Calculated properties

| Formula | Space group | System | Theory | Remark | Result |
|---|---|---|---|---|---|
| PtAl2 (platinum dialuminide) | Fm-3m, no. 225 | freestanding NW (wire axis ∥ [100], D = 0.58 nm), Al6Pt3 per period, 9 atoms in total | r²SCAN | not checked against measurements | excess energy with respect to bulk at 0 K 1.253 eV/atom; surface excess energy based on nominal area at 0 K 1.69 J/m^2 |
| V_O in a-Ga-Zn-O (Ga:Zn = 1:2) | - | mean across sites | HSE06 | a learned potential made the glass; not checked against measurements; the RPA puts such levels lower in energy | E_CBM - E(2+/0) 0.23 eV; thermodynamic transition level ε(+2/0) measured downwards from the CBM, after any downhill hop in each charge state 0.12 eV |
| HfO2/SiO2 on Si0.5Ge0.5(001) strained to Si | - | Si atom (bonded to 1 O at 1.65 Å, 1 Cl at 2.07 Å, 1 Si at 2.31 Å and 1 Ge at 2.32 Å; bonded to the added Cl; 0.8 Å into the Si0.5Ge0.5 from the Si0.5Ge0.5/SiO2 interface at the channel's upper face) at a Si dangling bond (backed by one Ge, one O and one Si) with added Cl (charge 0; 0.2 Å into the Si0.5Ge0.5 from the Si0.5Ge0.5/SiO2 interface at the channel's upper face) in a stack | r2SCAN ΔSCF on HSE06 geometries | atoms' shifts narrowly missed their lab check; one small model of the interface; the alloy is an ordered stand-in; the frozen core made Si's shifts 12% too large in test molecules | shift in the silicon 2p core-electron binding energy from its mean inside the pristine Si0.5Ge0.5 1.68 eV |
| HfSi2 | Cmcm | (100) surface, C49 structure, axes c < a < b, 16.5 Å slab, relaxed in the 1×1 cell, a cut that shares one atomic plane's atoms between the two sides, with 1 Hf and 1 Si per cell outermost on one side and 1 Hf and 3 Si per cell on the other, on the side cut with 1 Hf and 1 Si per cell outermost, for the Si atom 1.68 Å below the outermost atom | r²SCAN | r2SCAN probably overstates the clean faces' magnetism | outward relaxation relative to the bulk-terminated position 0.16 Å; lateral displacement relative to the bulk-terminated position 0.09 Å; q_Bader -0.78 e; closest Si–Si separation 2.486 Å; local magnetic moment 0.00 Bohr magnetons |
| metal-ferroelectric-metal stack of (001)-oriented P4mm PbTiO3 and Cr(001) electrodes at zero bias | - | 16 cation planes thick, ending in TiO2 below and PbO above, bcc Cr strained to fit the film, abrupt single-domain model, at the bottom electrode | r2SCAN+rVV10 | this method missed its lab check; carriers spilled into the film in r2SCAN+rVV10, so barriers and fields reflect a pinned band edge, not the interface; sensitive to the k-mesh; includes any change in the interface's bonding | electron barrier change ΔΦ_n upon polarization switching (away from the electrode minus toward it) 0.55 eV; effective interfacial screening length 0.028 Å |
| In-Zn-O in the amorphous phase (In:Zn at. ratio 2:1) | - | Zn atom (with a share of the trapped electrons; neighbours O at 1.90, 2.07 and 2.13 Å; nearest metal In at 2.56 Å; 3.78 Å from the defect) at interstitial H (charge -1; as a hydroxyl; nearest metals Zn at 2.5 Å, Zn at 2.7 Å, In at 2.7 Å, In at 3.0 Å and In at 3.0 Å) | r²SCAN | such values missed their lab check; a learned potential made the glass; the structure isn't a minimum in HSE06; it may ionize in a larger cell; metals trap two of the electrons, and in HSE06 such forms are almost never as stable as charge +1; includes a lasting rearrangement of the glass; the sign means little, as η is near 1 | ⁶⁷Zn quadrupole coupling constant (C_Q) -19.5 MHz; quadrupolar asymmetry 0.98 |
| bixbyite In2O3(111) ALD starting surface with 3.4 bridging hydroxyls (OH) per nm² | - | reaction OH* + tBuOH → OtBu* + H2O (surface group's replacement), surface cell area 1.78 nm² | transition-state theory on r2SCAN+rVV10 | not checked against measurements; the barrier may be largely the molecule's release from another site; the product isn't quite the equation's; the products lie above the transition state | log10 of the rate constant in s⁻¹ from the adsorbed state at 100 °C 9.6; log10 of the rate constant in s⁻¹ from the adsorbed state at 200 °C 10.3; log10 of the rate constant in s⁻¹ from the adsorbed state at 300 °C 10.7; log10 of the rate constant in s⁻¹ from the adsorbed state at 400 °C 11.0 |
| interstitial O near the interface of amorphous Al2O3 on amorphous InGaZnO4 | - | 0.9 Å into the amorphous Al2O3 from interface 2, bonded to 2 O at charge +2, bonded to 3 Al at charge -2, Fermi level at the VBM of amorphous InGaZnO4, against O2 molecules | r²SCAN | one site in one model; not converged with the cell's size; not checked against measurements | formation energy for a defect charge of 0 0.96 eV |
| Br diffusion along the Σ11 symmetric tilt grain boundary of fcc Rh with boundary plane (113) and tilt axis [1-10] | - | - | GGA-PBEsol | the same calculation in r2SCAN missed its lab check | substitutional bromine energy relative to the most stable bromine state there 0.00 eV; E(Br_Rh + V_Rh pair) − E(most stable Br state there) 0.68 eV; relative stability of the Br interstitial/interstitialcy (energy above the lowest-energy Br state there) 2.81 eV |
| V_N defect in the interface region of Si2N2O on Si(001) | - | located in Si, interface 1 at a distance of 0.2 Å | r²SCAN | one site in one model; shallow levels aren't counted; the defect moves or rebonds away from this site | charge state of lowest formation energy with E_F at the silicon valence band edge 1 e; equilibrium charge state at E_F = E_C in Si -1 e |
| rutile tin(IV) oxide | P4_2/mnm, no. 136 | S(O) defect, charge +1, spin 1/2, about C2v symmetry, nucleus: S with 3 Sn at 2.36 to 2.40 Å, part of the defect and with the most spin | HSE06 | this charge is never the stable one | ³³S NQCC -32.4 MHz; η_EFG 0.16; net spin within the atom's Voronoi cell 0.778 electrons; s contribution to the site's PAW-sphere spin magnetisation 0.018 electrons; p-orbital spin population in the atom's PAW sphere 0.495 electrons; integrated d spin density inside the atomic PAW sphere -0.001 electrons |
| EtCp adsorbed on Si-terminated NiSi2(111) precovered with 13.0 Si per nm² | - | 1.15 nm² surface supercell | RPBE//rev-vdW-DF2 | the same calculation in rev-vdW-DF2 missed its lab check on clean surfaces | formation energy w.r.t. CH4(g) + H2(g) 8.35 eV; weakening of adsorption relative to the clean surface (positive if weaker) 0.32 eV |
| m-hafnium(IV) oxide | - | (La(Hf)–Cu(i)) defect complex, charge +1, spin 1/2, about C1 symmetry, nucleus: O with 1 Cu at 1.91 Å, 2 Hf at 2.06 to 2.17 Å and 1 La at 2.34 Å, 1.91 Å from the atom with the most spin | PBEsol on HSE06 geometries | - | ¹⁷O isotropic hyperfine coupling constant -33.2 MHz; anisotropic ¹⁷O hyperfine coupling constant b (A∥ = a + 2b) -17.9 MHz; ¹⁷O quadrupolar coupling constant C_Q -4.37 MHz; net spin within the atom's Voronoi cell 0.108 electrons |
| SiI2CH3* → CH3* + SiI2* on Si/Ti-terminated Ti5Si3(0001) | - | - | RPBE//rev-vdW-DF2 | the program warned about an electronic state | E_a from the adsorbed reactant 1.57 eV |
| HfSiO4 (hafnium(IV) silicate) | I4_1/amd, no. 141 | Ti(Hf) defect, charge +1, spin 1/2, about C1 symmetry, nucleus: O with 1 Si at 1.61 Å, 1 Hf at 2.21 Å and 1 Ti at 2.23 Å, 2.5 Å from the atom with the most spin | HSE06 | - | ¹⁷O isotropic hyperfine coupling constant -5.57 MHz; anisotropic ¹⁷O hyperfine coupling constant b (A∥ = a + 2b) -9.18 MHz; ¹⁷O quadrupolar coupling constant C_Q 4.46 MHz; η_EFG 0.23; net spin within the atom's Voronoi cell 0.051 electrons; s contribution to the site's PAW-sphere spin magnetisation 0.001 electrons |
| single sheet of h-BN | - | reaction NH3 → NH2* + H* (dissociative adsorption), 1.35 nm² surface cell | rev-vdW-DF2//r2SCAN+rVV10 | r2SCAN+rVV10 missed its lab check on barriers | energy barrier relative to the adsorbed reactants 1.68 eV; E(TS) − E(separated reactants) 1.56 eV; reverse activation barrier E_a,r 0.08 eV; overall activation energy (maximum energy increase from any state to any later state) 1.68 eV |